Calculations on 3-fold VO beside the dopant in Al-doped polar HfO2 with Δμ(O) = −4 eV with DFT-HSE06 yield a trap depth Et for the first electron of 1.74 eV, a relaxation energy E_rel of the first electron of 1.18 eV and an E_binding of 1.33 eV.